First-principles data

crystal; case; functional; remark; result
surface reaction MoO2Br2_ads → MoO2Br_ads + Br_ads on single-crystal Mo(110); -; optB88-vdW//rev-vdW-DF2; this method puts whole depositions too far uphill; surface reaction energy ΔE, each adsorbate in its own cell -0.24 eV
the reaction Ru(chd)(CO)* → Ru(CO)* + chd* on Ru(0001); chd: 1,3-cyclohexadiene; optB88-vdW//rev-vdW-DF2; this method puts whole depositions too far uphill; surface reaction energy ΔE, each adsorbate in its own cell 0.07 eV
methylated amorphous SiO2 (a model of SiOCH), with 2.8 Si-CH3 and 1.4 OH per nm², carrying the product of O-H* + Ru(cymene)(chd) → O-Ru(cymene)(chd·H)*; reaction Ru(cymene)(chd·H)* + H2 → RuH(cymene)* + chd·H2, supercell area of 1.45 nm²; HSE06-D3(BJ)//r²SCAN+rVV10; "not checked against measurements; one patch of a glass that a learned potential made; the slab may have a lower form"; "reaction energy from the separated reactants to the adsorbed products -0.18 eV; reaction energy including product desorption, relative to the separated reactants 0.29 eV; gaseous product desorption energy 0.47 eV"